Simulation summary

DFT (r2SCAN) predicts that titanium disilicide (P6222, #180) (C40 structure, in shear on (0001) along [-12-10], other stresses relaxed) (remark: this method missed its lab check; in r2SCAN an instability sets in before the peak) has a theoretical strength in shear τ_th (first local maximum of the Cauchy stress) of 17.5 GPa and a theoretical shear strength normalised by the shear modulus of 0.174.